First-principles data

Mn4Fe2Ga3 [P-3m1] by r2SCAN meta-GGA -> volume that the moments add 19.19 %, magnetic deformation 3.60 %
intermetallic NbVW2 [Immm] by Eliashberg theory (on r2SCAN's linear response, with PBEsol's spin-orbit correction) -> Sommerfeld coefficient γ in r2SCAN, with any correction for spin-orbit coupling 11.01 mJ/(mol K²), superconducting temperature by anisotropic Eliashberg theory in r2SCAN, with any correction for spin-orbit coupling 0.7 K, electron-phonon coupling λ in r2SCAN, with any correction for spin-orbit coupling 0.43, superconducting temperature by isotropic Eliashberg theory in r2SCAN, with any correction for spin-orbit coupling 0.5 K, London penetration depth without defects in r2SCAN, with any correction for spin-orbit coupling 35 nm, coherence length without defects in r2SCAN, with any correction for spin-orbit coupling 1026 nm
HLuO2 [P21/m] by HSE06 hybrid DFT -> calculated least direct gap 5.58 eV, density 8.25 g/cm³, energy above competing phases -2 meV/atom
intermetallic Pd2PtCu [Cmmm] by r2SCAN meta-GGA -> volume 14.3 Å³/atom